Computed values

formula	space group	theory	remark	N(E) within ~0.4 eV of E$_F$ [states/eV per atom]
Ca$_3$Cu$_2$	P4/mbm	r²SCAN	-	0.643
Mo$_3$Al$_8$	C2/m	HSEsol+SOC	doubtful: the average over energy may be far from the value at the Fermi level itself, and can even change the other way	0.091